First-principles data

Within rev-vdW-DF2//r2SCAN+rVV10, the reaction Hf(NMe2)4 → Hf(NMe2)3* + NMe2* (Hf(NMe2)4 = tetrakis(dimethylamido)hafnium) at a full inhibitor layer of butanethiol (bound by BuSH → C4H9S* + ½ H2; 5.9 per nm²) on clean (100) surface of copper (1.01 nm² cell) (remark: not checked against measurements; a surface atom is drawn up, over an unknown barrier; from a constrained structure, not a true saddle; its electronic state is in doubt) is found to have a transition-state energy relative to the separated reactants of 3.12 eV and a ΔE‡ (from the adsorbed state) of 3.73 eV.
The reaction Mo(PhEt)2 → Mo(PhEt)* + PhEt (Mo(PhEt)2 = bis(ethylbenzene)molybdenum) on chlorinated m-HfO$_{2}$(-111) (2.3 terminal Cl/nm², 6.9 bridging Cl/nm²) (1.31 nm² cell) was studied in r2SCAN+rVV10 (remark: this method missed its lab check on barriers; a lower path may exist; a spin crossing wasn't calculated; includes the strain of a crowded layer; the saddle may be that of another motion), where its transition-state energy relative to the separated reactants equals 0.72 eV.
The reaction O-H* + MoCl5 → O-MoCl4* + HCl on α-cristobalite SiO2(101) with 4.9 single silanols per nm² (1.63 nm² cell) was studied in r2SCAN+rVV10 (remark: this method missed its lab check on barriers; a lower path may exist; a proton moves first, over the path's highest saddle), where its transition-state energy (relative to the separated reactants, after a proton's move) equals -0.99 eV and its transition-state energy of a proton's move on adsorption (relative to the separated reactants) equals -0.44 eV.
Within rev-vdW-DF2//r2SCAN+rVV10, the reaction [C4H10O3P]* + Ru(tmm)(CO)3 → [C4H10O3P]Ru(tmm)(CO)2* + CO (Ru(tmm)(CO)3 = tricarbonyl(trimethylenemethane)ruthenium) at a full inhibitor layer of butylphosphonic acid (bound by BuPO3H2 + OH* → PC4H10O3* + H2O; 3.4 per nm²), less one molecule per cell, on a-MoO$_{3}$ with 4.1 OH/nm² (Mo native oxide model) (1.46 nm² cell) (remark: not checked against measurements; a structure isn't fully relaxed; from a constrained structure, not a true saddle; its electronic state is in doubt; may be too low, as electrons probably enter the slab's coarsely sampled conduction band; one patch of a glass that a learned potential made; the reference layer relaxed to a lower form) is found to have a transition-state energy relative to the separated reactants of 1.28 eV and a ΔE‡ (from the adsorbed state) of 1.84 eV.
The reaction Hf(NMe2)4 → Hf(NMe2)3* + NMe2* (Hf(NMe2)4 = tetrakis(dimethylamido)hafnium) at a full inhibitor layer of octylphosphonic acid (bound by OctPO3H2 → PC8H18O3* + ½ H2; 5.7 per nm²) on clean (0001) surface of ruthenium (1.57 nm² cell) was studied in optB88-vdW//r2SCAN+rVV10 (remark: not checked against measurements; a structure isn't fully relaxed; a surface atom is drawn up, over an unknown barrier; from a constrained structure, not a true saddle), where its transition-state energy relative to the separated reactants equals 6.22 eV, its ΔE‡ (from the adsorbed state) equals 7.02 eV and its change in transition-state energy on inhibition, inhibited minus uninhibited, most favourable site on each surface equals 8.78 eV.
Within r2SCAN+rVV10, the reaction Ru(tmm)(CO)3 → Ru(tmm)(CO)2* + CO* (Ru(tmm)(CO)3 = tricarbonyl(trimethylenemethane)ruthenium) at a full inhibitor layer of 1,3-dimethylimidazol-2-ylidene (bound by IMe → C5H7N2* + ½ H2; 3.4 per nm²) on bare TiN(100) surface (1.78 nm² cell) (remark: not checked against measurements; an unconfirmed saddle; its electronic state is in doubt) is found to have a transition-state energy relative to the separated reactants of 0.36 eV, a ΔE‡ (from the adsorbed state) of 1.09 eV and a change in transition-state energy on inhibition, inhibited minus uninhibited, most favourable site on each surface of 1.13 eV.
Within r2SCAN+rVV10, the reaction MoO2Br2 → MoO2Br* + Br* on clean (110) surface of tungsten (1.13 nm² cell) (remark: this method missed its lab check on barriers; a higher saddle may lie on the way; the saddle may be that of another motion) is found to have a transition-state energy relative to the separated reactants of -5.56 eV and a largest barrier from a minimum on the path itself of 0.27 eV.
Within HSE06-D3(BJ)//r2SCAN+rVV10, the reaction [C9H21NO3Si]H* + Ru(EtCp)2 → [C9H21NO3Si]Ru(EtCp)* + EtCpH (Ru(EtCp)2 = bis(ethylcyclopentadienyl)ruthenium) at a full inhibitor layer of (3-aminopropyl)triethoxysilane (bound by APTES → SiC9H22NO3* + H*; 1.7 per nm²), less one molecule per cell, on amorphous Si$_{3}$N$_{4}$, surface groups: 4.3 NH$_{2}$/nm² + 4.3 NH/nm² (1.16 nm² cell) (remark: not checked against measurements; its edge-sharing tetrahedra may be unusually reactive; one patch of a glass that a learned potential made; the slab has a lower form) is found to have a transition-state energy relative to the separated reactants of 2.29 eV, a ΔE‡ (from the adsorbed state) of 3.55 eV, a reaction energy to the adsorbed products, relative to the separated reactants of 1.91 eV and an energy of the separated products relative to the separated reactants of 2.42 eV.
Within r2SCAN+rVV10, the reaction O-H* + InCp → O-In* + CpH (InCp = (cyclopentadienyl)indium) at a full inhibitor layer of aniline (bound by aniline + OH* → C6H6N* + H2O; 4.5 per nm²) on amorphous Al$_{2}$O$_{3}$ film surface with an areal OH density of 7.2/nm² (1.11 nm² cell) (remark: not checked against measurements; one patch of a glass that a learned potential made; the slab has a lower form) is found to have a transition-state energy relative to the separated reactants of 1.65 eV, a ΔE‡ (from the adsorbed state) of 2.00 eV, a change in transition-state energy on inhibition, inhibited minus uninhibited, most favourable site on each surface of 1.79 eV, a reaction energy to the adsorbed products, relative to the separated reactants of 0.16 eV and an energy of the separated products relative to the separated reactants of 0.46 eV.
The reaction Si-H* + MoF6 → Si-F* + MoHF5 on H-terminated Si$_{0.5}$Ge$_{0.5}$(100)-(2×1) (one H per dimer atom) (1.22 nm² cell) was studied in r2SCAN+rVV10 (remark: this method missed its lab check on barriers; one random arrangement of the alloy; the path was followed in a higher electronic state), where its transition-state energy relative to the separated reactants equals 0.26 eV.
The reaction HfCp2Me2 → HfC6H8* + C5H5* + CH3* (in which further bonds part too; HfCp2Me2 = bis(cyclopentadienyl)dimethylhafnium) on clean (110) surface of molybdenum (1.12 nm² cell) was studied in optB88-vdW//r2SCAN+rVV10 (remark: r2SCAN+rVV10 missed its lab check on barriers; a higher saddle may lie on the way; other bonds change too; the saddle covers only part of the step), where its transition-state energy relative to the separated reactants equals -1.47 eV and its largest barrier from a minimum on the path itself equals 0.31 eV.